Computed values

Task: estimate the r2SCAN + a Boltzmann size-effect model result for In4NiCa [Cmcm] (J ∥ [100] on (010), single crystal, Fuchs-Sondheimer-type diffuse surfaces with p = 0) (remark: not checked against measurements; its bulk resistivity comes from a calculation that missed its lab check).
Answer: film resistivity ρ at t = 5 nm, T = 295 K 18.8 μΩ·cm, film resistivity ρ at t = 10 nm, T = 295 K 14.2 μΩ·cm and film resistivity ρ at t = 20 nm, T = 295 K 11.8 μΩ·cm